crystal  symmetry  functional  magnetic ions' share of the states at the poorer edge of the gap by DMFT, taken as 0 if there is no gap or a wide band sets it [%]
NiCu  P-6m2, no. 187  PBEsol+DMFT at 600 K with a fixed double counting  0.00